| compound | system | method | remark | ³¹P Fermi contact hyperfine constant [MHz] | dipolar ³¹P hyperfine coupling T (A∥ = A_iso + 2T) [MHz] |
|---|---|---|---|---|---|
| GaP | Si(Ga)-Hᵢ pair, charge +1, spin 1/2, about C3v symmetry, nucleus: P with 1 H at 1.62 Å and 3 Ga at 2.34 Å, with the most spin | hybrid DFT (HSE06) | this charge is never the stable one; the isotropic part lacks core polarization | 317 | 160 |